{"compound": "B3N2As", "space_group": "C222, orthorhombic", "method": "DFT-r2SCAN", "volume [Å3/atom]": 8}